Calculated properties

r2SCAN+rVV10//rev-vdW-DF2 run on reaction Ru(Me-amd)* + O* → Ru* + CH3NC(CH3)(O)NCH3* on Ru(10-15), Me-amd: N,N'-dimethylacetamidinate (remark: the same calculation in rev-vdW-DF2 missed its lab check; the saddle has no imaginary mode on a rigid slab; the saddle is only one stage's, and another may be higher; the barrier may be too low, as DFT didn't follow the whole path; DFT didn't follow the whole path) finished: activation barrier from the separately adsorbed reactants = 2.68 eV